Computed values

With PBEsol, we obtain for CoNi2Si4Ti2 (P-3m1) a computed band gap of 0.00 eV.
Calculations on Br2CdI4InRb (C2) (+1.5% biaxial strain parallel to (001)) with DD-RSH-CAM yield a computed band gap of 3.98 eV.